Calculated properties

atomic hydrogen incorporated interstitially just below the (111)-oriented Al surface (H coverage of 2.0 atoms/nm², most favorable site 2.15 to 4.3 Å beneath the surface) was studied in r²SCAN+rVV10 on rescaled rev-vdW-DF2 geometries (remark: the same calculation in rev-vdW-DF2 missed its lab check on pure metals), where its incorporation energy of H with μ_H = ½ E(H2) (gas-phase molecule, negative if exothermic) equals 0.64 eV and its energy with respect to surface-adsorbed H equals 0.43 eV. Within detailed balance with unit sticking on rev-vdW-DF2, MoO2 on the (110) surface of molybdenum (remark: this method missed its lab check on binding energies; some starts fell apart, so it may be short-lived) is found to have a log10 of the thermal desorption rate constant k_des in s⁻¹ at 200 °C of -48.4, a log10 of the thermal desorption rate constant k_des in s⁻¹ at 300 °C of -36.7 and a log10 of the thermal desorption rate constant k_des in s⁻¹ at 400 °C of -28.6. gaseous PCl(OEt) (name: chloro(ethoxo)phosphorus) was studied in ωB97M-V//ωB97X-D3(BJ) (remark: not checked against measurements), where its adiabatic electron affinity EA_ad equals 1.11 eV. dissociative electron attachment to gas-phase CFI yielding CF⁻ + I was studied in B2GP-PLYP-D3(BJ)//ωB97X-D3(BJ) (remark: not checked against measurements), where its minimum energy thermochemically required for the reaction at 0 K equals 1.39 eV. a free-standing (100) film of 8 cation layers cut from tetragonal (P42/nmc) HfO2 (indexed on a 3.6 × 3.6 × 5.2 Å cell, with 3 × (O added as a peroxide) on each face per 37 Å² cell) was studied in r²SCAN+rVV10 (remark: not checked against measurements; it may have no barrier to the lower form; only metastable), where its cation Bader charge averaged over cation layer 1 (layer 1 at the face with the higher vacuum level) equals 2.61 e, its cation Bader charge averaged over cation layer 2 (layer 1 at the face with the higher vacuum level) equals 2.68 e, its cation Bader charge averaged over cation layer 3 (layer 1 at the face with the higher vacuum level) equals 2.68 e, its cation Bader charge averaged over cation layer 4 (layer 1 at the face with the higher vacuum level) equals 2.68 e, its cation Bader charge averaged over cation layer 5 (layer 1 at the face with the higher vacuum level) equals 2.68 e and its cation Bader charge averaged over cation layer 6 (layer 1 at the face with the higher vacuum level) equals 2.68 e. Within CCSD(T)//ωB97X-D3(BJ), gaseous PH2Ph (name: phenylphosphine) (remark: not checked against measurements) is found to have a vertical ionisation energy (VIE) of 9.37 eV and an adiabatic ionization energy of 8.38 eV. F on O's site in a stack of amorphous Al2O3 between W(110) electrodes with 6.2 more O per nm² (8.6 Å from the electrode's outer plane at interface 1, in the amorphous Al2O3, at a site bonded to 3 Al, 8.8×10¹³ per cm²) was studied in HSE (remark: one site in one model), where its defect charge state in electronic equilibrium with the electrode equals 1 e and its closest-neighbor bond length of the F atom, to Al equals 1.78 Å. a pair of neutral Na and Cl atoms in vacuum (lowest electronic state found, relative to the separated-atom limit) was studied in scalar-relativistic LDA (remark: not checked against measurements), where its V(r = 0.9 Å) equals 66.08 eV, its V(r = 1 Å) equals 44.30 eV, its V(r = 1.1 Å) equals 30.57 eV, its V(r = 1.2 Å) equals 21.12 eV, its V(r = 1.3 Å) equals 14.03 eV and its V(r = 1.4 Å) equals 8.534 eV. Within harmonic transition-state theory on rev-vdW-DF2, dissociation of adsorbed CCCC into 2 adsorbed C2 on the Al/Sc-terminated Al3Sc(111) surface (remark: this method missed its lab check on barriers; the surface itself rearranges) is found to have a log10 of the backward rate constant in site⁻¹ s⁻¹ at 300 °C and unit coverages of 0.2. gaseous Ti(NH2)(NMe2) (name: amido(dimethylamido)titanium) was studied in ωB97M-V//ωB97X-D3(BJ) (remark: the singlet is spin-contaminated, so the true gap is probably about twice this; a structure keeps a stray imaginary mode), where its triplet-to-singlet electronic energy change equals 0.30 eV. Within HSE, a V_Ga + 2H complex near the amorphous HfO2/amorphous InGa3Zn2O8 interface (d_int = 3.0 Å (in a-InGa3Zn2O8, from interface #1)) (remark: one site in one model; includes a wider rearrangement of the stack; the passivant doesn't stay bonded at the defect; an unsure charge correction; not checked against measurements) is found to have a passivation reaction energy referenced to H2 molecules, with the Fermi level at mid-gap of amorphous InGa3Zn2O8 (negative = exothermic) of -4.34 eV. Within harmonic transition-state theory on rev-vdW-DF2, the reaction Ru(EtCp)2* → Ru(cyclo[C(CHCH3)CHCHCHCH])(EtCp)* + H* on Ru(0001) precovered with 10.1 H per nm² (periodic surface cell of 1.59 square nanometres) (remark: this method missed its lab check on clean surfaces' barriers; the search may have missed a lower arrangement of the layer; may be too fast, as any rise to the separated fragments isn't counted) is found to have a log₁₀ of the forward rate constant kf (s⁻¹) at 200 °C of 8.8, a log₁₀ of the forward rate constant kf (s⁻¹) at 300 °C of 9.6 and a log₁₀ of the forward rate constant kf (s⁻¹) at 400 °C of 10.1. The reaction [C2H3O2]* + Mo(MeCp)(CO)2(NO) → [C2H3O2]Mo(MeCp)(CO)(NO)* + CO (Mo(MeCp)(CO)2(NO) = dicarbonyl(methylcyclopentadienyl)(nitrosyl)molybdenum) at a full inhibitor layer of acetic acid (bound by AcOH → C2H3O2* + ½ H2; 7.4 per nm²), less one molecule per cell, on bare W(110) (1.48 nm² cell, gas at 10 Pa) was studied in transition-state theory on optB88-vdW//r²SCAN+rVV10 (remark: not checked against measurements; an unconfirmed saddle; with estimated vibrations), where its log10 of the first-order rate constant for reaction of the adsorbed species, in s⁻¹, at 250 °C equals -11.7. An O vacancy (charge +1; the missing O was bonded to 3 Ga; nearest metals Ga at 1.5 Å, Ga at 2.0 Å, Ga at 2.9 Å, Zn at 3.4 Å and Ga at 3.5 Å) in amorphous gallium zinc oxide with an atomic Ga:Zn ratio of 2:1 was studied in LAK on r²SCAN geometries (remark: not checked against measurements; a learned potential made the glass; this form is never the stable one in HSE06), where its overall ESR hyperfine broadening from In, Ga and H nuclei (standard deviation σ) equals 57.5 mT, its square root of the second central moment of the full EPR spectrum due to In, Ga and H hyperfine interactions without the nucleus contributing most equals 37.6 mT and its spin-density participation ratio normalised to a cell of about 170 atoms equals 0.048. Within transition-state theory on optB88-vdW//r²SCAN+rVV10, the reaction [C2H3O2]* + AlMe3 → Me* + [C2H3O2]AlMe2 (AlMe3 = trimethylaluminium) at a full inhibitor layer of acetic acid (bound by AcOH + OH* → C2H3O2* + H2O; 3.4 per nm²) on amorphous SiO2 with 4.1 OH/nm² (1.45 nm² supercell, gas pressure 10 Pa) (remark: not checked against measurements; from a constrained structure, not a true saddle; one patch of a glass that a learned potential made; the slab has a lower form; with estimated vibrations) is found to have a log10 of net reaction events per site per second at 150 °C, disregarding competing reactions of -1.3, a log10 of net reaction events per site per second at 250 °C, disregarding competing reactions of -1.1 and a log10 of net reaction events per site per second at 350 °C, disregarding competing reactions of -1.1. Within r²SCAN+rVV10, the reaction SiHCl3(g) → SiHCl2* + Cl* (dissociative adsorption; SiHCl2 goes to the Ge atom and Cl to the Si atom) at neighbouring atoms of two dimers in one row (bare Si and bare Ge) on otherwise H-terminated Si(001)-(2×1) (2.36 nm² simulation cell) is found to have a d(Si-Ge) of the new bond, product of 2.37 Å and a d(Cl-Si) of the new bond, product of 2.08 Å.